r²SCAN gives Hf2ZrSi in Cmcm a ρλ product along the least favorable axis of 38.9 ×10⁻¹⁶ Ω m².
r²SCAN gives Bi1 In8 in I4/mmm a ρλ product along the least favorable axis of 10.8 ×10⁻¹⁶ Ω m².
r²SCAN predicts that Au1 Cu4 Zn8 in I4/mmm has a ρλ product along the least favorable axis of 16.5 ×10⁻¹⁶ Ω m².
r²SCAN gives Mo4 Zr3 in I4/mmm a ρλ product along the least favorable axis of 20.3 ×10⁻¹⁶ Ω m².
r2SCAN+rVV10 gives In4 Sb3 Se1 in I-42m a ρλ product along the least favorable axis of 54.5 ×10⁻¹⁶ Ω m².
r²SCAN gives As3 P1 Zr4 in P-3m1 a ρλ product along the least favorable axis of 47.5 ×10⁻¹⁶ Ω m².
r²SCAN gives Cu2 Ni5 Zn2 in C2/m a ρλ product along the least favorable axis of 14.2 ×10⁻¹⁶ Ω m² and a spin polarization of the current of 37 %.
r2SCAN+rVV10 predicts that Sn5SbSe7 in Cmcm has a ρλ product along the least favorable axis of 53.7 ×10⁻¹⁶ Ω m².